Computed values

BEEF-vdW on rev-vdW-DF2 geometries run on bare Cu(100), ordered monolayer of the thiol C12H26S (R-SH → RS* + ½ H2, R = dodecyl), 3.94 molecules per nm², 1 per cell (remark: not checked against measurements) finished: Φ_bare = 4.73 eV